MACE-MPA-0 (machine-learned potential) gives Mg4Ge3Se5Te2 [R3m] an average volume per atom of 23.4 A^3/atom.
revTPSS gives CoIrY$_2$ [P4/mmm, No. 123] an average volume per atom of 19.1 A^3/atom.
PBEsol gives Al$_8$N$_2$P$_4$SbAs [Fmm2, No. 42] (+1.5% strain applied along the [001] axis) an average volume per atom of 18.5 A^3/atom.
MACE-MPA-0 (machine-learned potential) gives CuCo$_4$Ru$_2$ [R3m, No. 160] an average volume per atom of 12.1 A^3/atom.